DFT results

- Ta5W4Pd intermetallic in No. 123, neutral vacancy on the W sublattice (8-fold site), 40-atom cell: r2SCAN meta-GGA mean outward relaxation of the nearest neighbours around the defect -0.039 Å, maximum displacement of a host atom from its unrelaxed position 0.040 Å
- URuAl intermetallic in No. 189, neutral vacancy on the Ru sublattice (next to 6 Al and 3 U), 27-atom cell: DFT (PBEsol) mean outward relaxation of the nearest neighbours around the defect -0.123 Å, maximum displacement of a host atom from its unrelaxed position 0.416 Å
- La6PtS2Se3 in No. 2, neutral vacancy on the La sublattice (next to 2 Pt, 1 S and 3 Se), 36-atom cell: r2SCAN meta-GGA mean outward relaxation of the nearest neighbours around the defect 0.049 Å, maximum displacement of a host atom from its unrelaxed position 0.112 Å
- LaIrZn11 intermetallic in No. 2, neutral Ir on the Zn site (next to 10 Zn), 26-atom cell: r2SCAN meta-GGA mean outward relaxation of the nearest neighbours around the defect -0.017 Å, maximum displacement of a host atom from its unrelaxed position 0.067 Å
- Sc4AsS3 in I4/mmm, neutral S vacancy (site 1 of 2), 32-atom cell: r2SCAN meta-GGA mean outward relaxation of the nearest neighbours around the defect 0.047 Å, maximum displacement of a host atom from its unrelaxed position 0.063 Å
- TiMnRh2 in P4/mmm, neutral Ti vacancy, 32-atom cell: r2SCAN meta-GGA mean outward relaxation of the nearest neighbours around the defect 0.017 Å, maximum displacement of a host atom from its unrelaxed position 0.099 Å
- CaMgSc2Zn4 intermetallic in No. 166, neutral Sc on the Zn site (next to 3 Ca, 1 Mg, 4 Sc and 6 Zn), 32-atom cell: r2SCAN meta-GGA mean outward relaxation of the nearest neighbours around the defect 0.003 Å, maximum displacement of a host atom from its unrelaxed position 0.400 Å
- B3SnTa4 in No. 194, neutral Sn on the Ta site (6-fold site), 48-atom cell: r2SCAN meta-GGA mean outward relaxation of the nearest neighbours around the defect 0.081 Å, maximum displacement of a host atom from its unrelaxed position 0.089 Å
- GaIn2SeTe2 in No. 107, neutral vacancy on the Te sublattice (next to 1 Ga and 5 In), 30-atom cell: r2SCAN meta-GGA mean outward relaxation of the nearest neighbours around the defect -0.329 Å, maximum displacement of a host atom from its unrelaxed position 0.459 Å
- nickel silicide (Ni5Si) in No. 59, neutral vacancy on the Ni sublattice (site 2 of 3), 24-atom cell: r2SCAN meta-GGA mean outward relaxation of the nearest neighbours around the defect -0.029 Å, maximum displacement of a host atom from its unrelaxed position 0.091 Å
- Cd4GeO16Sn5 in No. 2, neutral vacancy on the O sublattice (site 2 of 8), 52-atom cell: HSE06 hybrid DFT mean outward relaxation of the nearest neighbours around the defect -0.124 Å, maximum displacement of a host atom from its unrelaxed position 0.164 Å
- yttrium scandium oxide (Y3ScO) in No. 221, neutral vacancy on the Sc sublattice, 35-atom cell: r2SCAN meta-GGA mean outward relaxation of the nearest neighbours around the defect 0.016 Å, maximum displacement of a host atom from its unrelaxed position 0.082 Å
- TaW4 intermetallic in No. 87, neutral W on the Ta site, 25-atom cell: r2SCAN meta-GGA mean outward relaxation of the nearest neighbours around the defect -0.017 Å, maximum displacement of a host atom from its unrelaxed position 0.018 Å
- AlAsGa5N5 in No. 156, neutral vacancy on the Ga sublattice (site 2 of 5), 48-atom cell: DFT (PBEsol) mean outward relaxation of the nearest neighbours around the defect 0.073 Å, maximum displacement of a host atom from its unrelaxed position 0.812 Å
- indium gallium aluminum phosphide (In4Ga2AlP7) in No. 160, neutral vacancy on the In sublattice (site 4 of 4), 42-atom cell: r2SCAN meta-GGA mean outward relaxation of the nearest neighbours around the defect -0.187 Å, maximum displacement of a host atom from its unrelaxed position 0.282 Å
- iron cobalt nickel sulfide (FeCoNi4S8) in No. 119, neutral vacancy on the S sublattice (next to 1 Co and 3 Ni), 28-atom cell: r2SCAN meta-GGA mean outward relaxation of the nearest neighbours around the defect 0.129 Å, maximum displacement of a host atom from its unrelaxed position 0.270 Å